DFT results

Task: estimate the DFT-r2SCAN result for the Ta_Ti substitutional defect at the (011) twin boundary in C54-type TiSi₂ (substituting on the most open Ti site, one solute atom per 1.13 nm², with a the shortest axis and c the longest) (remark: not checked against measurements).
Answer: segregation energy from a substitutional site in bulk TiSi2 (negative if bound) 0.10 eV